Computed values

r²SCAN run on CaNpS3 in Pnma finished: mean Bader basin volume (Ca) = 13.6 Å³, mean Bader basin volume (Np) = 18.8 Å³, mean Bader basin volume (S) = 27.3 Å³
r²SCAN run on Na3Mg2NpSe6 in C2/m finished: formation energy = -1.4 eV/atom
r²SCAN shifted to the HSE06 gap run on NdTbCu2O2Te2 in P4mm (remark: 4f levels left out) finished: calculated onset above band gap = 0.63 eV, onset of direct absorption at 10 per μm = 3.14 eV, direct absorption at 589 nm = 0.00 per μm, efficiency of an ideal solar cell 0.5 μm thick by direct absorption = 7.1 %
r²SCAN+rVV10 run on C14H21NO3Si in P-1 finished: electron mass (at 2° from [110]) = 4.2 m_e, electron mass (at 10° from [1−10]) = 34 m_e